formula  symmetry  method  average volume per atom [Å^3/atom]
Ru2IrNi  P3m1  LDA  12.7